Simulation summary

Pt2B (P63/mmc), Ga substituting for Pt, 1 in 16 by DFT (r2SCAN) => lattice constant a 2.973 Å, lattice constant c 10.14 Å, mean dopant-site bond length (CN = 3) 2.547 Å, change in average atomic volume 1.175 %
NaMgSO4F (C2/c), neutral S vacancy, 32-atom cell, from the pure elements by hybrid DFT (HSE06) (remark: doubtful: it includes the strain energy of another functional's geometry) => E_form 15.45 eV